We ran PBEsol on ferroelectric Pca21-phase ZrO2 with uncompensated V_O (3.12% of O sites) ((001) thin film biaxially strained by 0%, Zr32O62 simulation cell, single-domain state, x_1 along the long axis, x_3 along P measured from fluorite) (remark: not checked against measurements) and found that its elastic modulus C44 is 81 GPa, its elastic modulus C55 is 86 GPa and its elastic modulus C66 is 122 GPa. When gaseous RuCl⁺ (quintet, cation of: ruthenium monochloride) is calculated with ωB97X-D3(BJ), the Ru–Cl separation is 2.138 Å. We ran r²SCAN+rVV10 on a shorted capacitor of wurtzite Al0.67Sc0.33N (0001) between Pt(111) electrodes (8 cation planes thick, ordered alloy with zigzag chains of the rarer cation, fcc Pt strained to fit the film, abrupt single-domain model, with Al in place of all the outermost cations at its top interface, polarized away from the top interface, planes counted from the interface that the polarization points away from) (remark: not checked against measurements) and found that its layer-resolved density of states at EF for cation layer 7 is 0.010 per eV per cation and its layer-resolved density of states at EF for cation layer 8 is 0.017 per eV per cation. We ran r2SCAN on monoclinic (P21/c) Hf0.25Zr0.75O2 with Sr on 3.12% of the cation sites and compensating vacancies on 1.56% of the O sites (stress-free, one quasi-random Zr24Hf7SrO63 cell) (remark: not checked against measurements) and found that its mean optical dielectric constant is 4.73. We ran ωB97M(2)//PBE0-D3(BJ) on the gas-phase reaction Ti(OMe)4 + SiH4 → TiH(OMe)3 + SiH3(OMe) (remark: not checked against measurements; the saddle lies below the separated products; a lower saddle may have been missed) and found that its ΔH‡ (298 K), one step, relative to separated reactants is 46.5 kJ mol⁻¹. When an ordered monolayer of the thiol C6H6S (R-SH → RS* + ½ H2, R = phenyl) on clean Mo(110) (4.09 molecules/nm², 2 per cell) is calculated with optB88-vdW on rev-vdW-DF2 geometries (remark: not checked against measurements), the ΔE_rxn per molecule (vs uncoated surface + gas, negative if favourable) is -2.80 eV. We ran r²SCAN on HSE06 geometries on Ir_{Si} in alpha-quartz silicon(IV) oxide (charge -3, spin 1, about C1 symmetry, nucleus: O with 1 Si at 1.56 Å and 1 Ir at 2.00 Å, 2.0 Å from the atom with the most spin) (remark: the ground state is unsure; in a test radical the isotropic part was over 25% off the all-electron value) and found that its ¹⁷O hyperfine coupling (Axx + Ayy + Azz)/3 is -2.83 MHz and its b(¹⁷O) in A∥ = a + 2b is -5.04 MHz. When Al(CH3CH(CH2)CH3)(MeCp) adsorbed on Al/Sc-terminated Al3Sc(111) is calculated with optB88-vdW//rev-vdW-DF2 (remark: the same calculation in rev-vdW-DF2 missed its lab check; some starts fell apart, so it may be short-lived), the ΔEf (vs. Al(s), CH4(g), H2(g)) is 7.32 eV. We ran LAK on r²SCAN geometries on an O atom (bonded to 1 In, 1 Ga and 1 Zn; 3.94 Å from the defect) at interstitial H (charge -1; as H on metal; nearest metals Ga at 1.6 Å, In at 2.5 Å, In at 2.5 Å, Zn at 2.6 Å and Ga at 2.6 Å) in low-density non-crystalline InGaZnO4 (mass density 5.53 g/cm³) (remark: such values missed their lab check; a learned potential made the glass; usually not the lowest form at this charge) and found that its C_Q (e²qQ/h) of ¹⁷O is 5.38 MHz. When Cr_{Si} in zinc-blende SiGe (chemically ordered alloy, total spin moment of 2 μ_B in the 0 charge state and 3 μ_B in the -1 charge state) is calculated with HISS (remark: may be a broken-symmetry spin state; such values missed their lab check), the free-to-bound emission linewidth at 0 K (electron capture in charge state 0) is 0.09 eV and the full width at half maximum of the emission band at 0 K for hole capture at charge -1 is 0.10 eV. We ran transition-state theory on rev-vdW-DF2//r²SCAN+rVV10 on the reaction RuO4 → RuO4* (in which the surface's N-Si bond parts) on Si3N4 (amorphous, 4.3 F and 4.3 NH per nm² of surface) (supercell area 1.16 nm², p_gas = 10 Pa) (remark: this method missed its lab check on sticking probabilities; its edge-sharing tetrahedra may be unusually reactive; one patch of a glass that a learned potential made; the slab has a lower form; with estimated vibrations) and found that its log10 of the rate constant from the adsorbed state in s⁻¹ at 250 °C is 0.5. When the antipolar Pbca phase of ZrO2 with Ca substituted on 3.12% of the cation sites and 1.56% of the O sites vacant for charge compensation (epitaxially strained to the (001) plane of the polar phase at -1% biaxial strain, in its own lowest-energy orientation, single Zr31CaO63 SQS) is calculated with PBEsol (remark: not checked against measurements), the shortest edge length of the pseudo-cubic unit cell is 5.004 Å, the intermediate edge length of the pseudocubic cell is 5.118 Å and the max(apc, bpc, cpc) is 5.206 Å.